## Si2CGe (11-20) [P3m1, no. 156], film 3.4 angstroms in thickness
PBEsol results
average nearest-neighbor distance ⟨dNN⟩: 1.927 Å
vertical distance between the film's topmost and bottommost nuclei: 2.881 Å
shortest interatomic distance d_min: 1.771 Å